At the r²SCAN+rVV10 level, a single Ti atom adsorbed on the W(110) surface at a biaxial tensile strain of 3% shows a shortest distance to an W atom at the transition state of the lowest-barrier hop of 2.52 angstrom, a height above the topmost atom of the clean surface at the saddle point of the lowest-barrier hop of 2.01 angstrom, a q$_{Bader}$ at the saddle point of the easiest hop of 0.81 e and a magnitude of the adatom's Hirshfeld magnetic moment (spin only) at the easiest hop's transition state of 1.26 μB.